First-principles data

According to RPBE, Nb on Ag's site next to a vacancy of Ag in Ag (Fm-3m) (in the lowest form on its migration path) has a solute local moment of 1.6 Bohr magnetons and a defect-induced magnetic moment change ΔM of 2.5 Bohr magnetons.